Calculated properties

| Compound | Space group | Theory | Shear modulus [GPa] | E [GPa] |
|---|---|---|---|---|
| Ni2AlSi3 | P-4m2 | DFT (r2SCAN) | 87 | 223 |
| barium perrhenate | P31m | DFT (r2SCAN) | 13 | 34 |
| CdBi2 | Pa-3 | r2SCAN+rVV10 | 2 | 5 |
| Be3Sn2P4Se | I-4m2 | DFT (r2SCAN) | 54 | 131 |
| LiPtAsO5 | P-1 | DFT (r2SCAN) | 43 | 111 |
| monoclinic Cu2SiS3 | Cc | DFT (r2SCAN) | 39 | 103 |
| FeAl3N4 | P63mc | DFT (PBEsol) | 92 | 240 |
| Li2Be2AsP | P4/nmm | DFT (r2SCAN) | 41 | 101 |